First-principles data

## TlGaGe2Te2 (R3m), neutral Ga vacancy, 24-atom cell
PBE+D3(BJ) results
average outward displacement of the defect's nearest neighbors: -0.461 Å
largest atomic shift in the host crystal: 0.677 Å